First-principles data

Task: estimate the hybrid DFT (HSE06) result for LuAlH6 in R-3m (at 8 GPa) (remark: doubtful).
Answer: electron effective mass 0.28 m_e

Task: estimate the hybrid DFT (HSE06) result for MgCdTe2 in Amm2 (+1% uniaxial strain along [010]).
Answer: unit-cell parameter a 4.654 angstrom, b 9.415 angstrom, cell parameter along the c axis 12.92 angstrom, ρ 4.597 g/cm³, avg. NN distance rNN 2.816 angstrom and minimum first-shell coordination distance d_min of Te 2.801 angstrom

Task: estimate the DFT (r2SCAN) result for InSn2 in I4/mmm.
Answer: enthalpy of formation 0.16 eV atom⁻¹

Q: What does rVV10 give for C6H8I2N2Ni in P2/c?
A: The enthalpy of formation is -0.21 eV atom⁻¹.